{"compound": "amorphous InGaZnO4 quenched at 3 K/ps", "system": "O atom (bonded to 1 In, 1 Ga and 1 Zn at 1.82 to 2.16 Å), no defects, quench #3", "method": "HSE06 on r²SCAN geometries", "remark": "such values missed their lab check; a learned potential made the glass", "¹⁷O quadrupole coupling constant (C_Q) [MHz]": -5.21}
{"compound": "CH4 over fluorinated c-In2O3(111) (bixbyite, 3.4 F_br per nm²)", "system": "0.56 intact molecules per nm²", "method": "r²SCAN+rVV10", "net charge of the adsorbed species by Bader partitioning [e]": 0.01, "adsorption-induced vacuum level shift [eV]": -0.11}